Task: estimate the RPBE//rev-vdW-DF2 result for the surface reaction CCCHCC_ads → CCCCC_ads + H_ads on CoAl(110), Al/Co termination.
Answer: activation barrier from the adsorbed reactant 1.76 eV

Q: What does a collision-limit estimate on CCSD(T)//PBE0-D3(BJ) give for the gas-phase reaction LaPh3 → LaPh2 + Ph (remark: not checked against measurements)?
A: The log10 of an upper bound on the high-pressure rate constant in s⁻¹ (200 °C) is -17.1, the log10 of an upper bound on the high-pressure rate constant in s⁻¹ (300 °C) is -10.8 and the log10 of an upper bound on the high-pressure rate constant in s⁻¹ (400 °C) is -6.4.

Q: What does HISS + transition-state theory with a kT/h prefactor give for an O vacancy near the interface of amorphous HfO2 on monolayer WS2 (6.1 Å into the amorphous HfO2 from interface 1, total charge +1, reaction: H in the O vacancy → the vacancy + H on a nearby anion) (remark: one path at one site in one model; not checked against measurements)?
A: The log10 of the zero-point-corrected forward rate per second (at 125 °C) is -25.1, the log10 of the zero-point-corrected forward rate per second (at 400 °C) is -9.4, the log10 of the zero-point-corrected reverse rate per second (at 125 °C) is 10.0 and the log10 of the zero-point-corrected reverse rate per second (at 400 °C) is 11.4.

Task: estimate the HSE06 on r2SCAN geometries result for an In atom (bonded to 5 O; 3.95 Å from the defect) at an O vacancy holding two H (charge +2; as one H on metal and a hydroxyl; the missing O was bonded to 1 In, 1 Ga and 1 Zn; nearest metals In at 2.0 Å, Ga at 2.0 Å, Zn at 2.5 Å, Zn at 2.9 Å and Ga at 2.9 Å) in amorphous InGaZnO4 (cooled at 3 K/ps) (remark: such values missed their lab check, which had only other elements; a learned potential made the glass).
Answer: quadrupole coupling C_Q of ¹¹⁵In -149 MHz

Q: What does DFT-LDA give for Ca-substituted perovskite SrTiO3 (4 Ca on Sr sites per 8 formula units) (one quasi-random cell, (110) film clamped to the lattice of SrRuO3, space group Pm, pseudocubic axes a ≤ b, single domain at 0 K and fixed strain) (remark: the same calculation in r2SCAN+rVV10 missed its lab check; the perovskite cell's tilts and polarity may come from its cation order; functionals give different space groups; for one orientation of the dopants; seems to include a switch that may be irreversible; the cell is polar, so this may be a frozen ferroelectric's response; omits the quantum motion that keeps real SrTiO3 non-polar)?
A: The permittivity between fields of ±1 MV/cm (normal to the film) is 136, the polarization induced by 1 MV/cm (normal to the film, in the stiffer sense) is 8.93 μC/cm² and the energy density stored at 1 MV/cm (normal to the film, in the stiffer sense) is 4.16 J/cm³.

Task: estimate the r2SCAN+rVV10 result for Hf(NMe2)4 adsorbed on chlorinated monoclinic HfO2(-111), with 2.3 terminal Cl and 6.9 bridging Cl per nm² (coverage 0.76 per nm², intact).
Answer: deformation energy of the surface 0.01 eV, deformation energy of the adsorbate 0.05 eV, interaction energy of the deformed adsorbate and surface -0.76 eV and nonlocal dispersion term of the adsorption energy -0.61 eV

Task: estimate the ωB97X-D3(BJ) result for gaseous Hthd⁻ (doublet, anion of: 2,2,6,6-tetramethyl-3,5-heptanedione (enol)) (remark: more diffuse functions might bind the anion more; the ion is at best metastable).
Answer: shortest C-H bond length 1.089 Å, longest C-H bond length 1.106 Å, shortest C-C bond length 1.404 Å, longest C-C bond length 1.545 Å, shortest C-O bond length 1.312 Å and longest C-O bond length 1.376 Å

Q: What does r2SCAN on r2SCAN+rVV10 geometries give for a C atom (in C5HF6O2, which has no bond to the surface; bonded to 3 F and C; one of 2 alike) of reacted hexafluoroacetylacetone (enol) (split into C5HF6O2 (with no bond to the surface) and H (on N)) on a-Si3N4 with 4.3 NH2 sites and 4.3 NH sites per nm² of surface (coverage 0.86 per nm²) (remark: one small patch, and a learned potential made the glass; the surface is metastable, as it has a lower form; other products may be lower)?
A: The Bader charge of C (ground state) is 1.80 e, the Bader charge of C (with the core hole, counting its charge) is 0.90 e, the adsorbate's gain of Bader electrons with the core hole (which overstates the charge transfer) is 0.07 and the range of the initial-state C 1s shifts over the like atoms (highest less lowest) is 0.10 eV.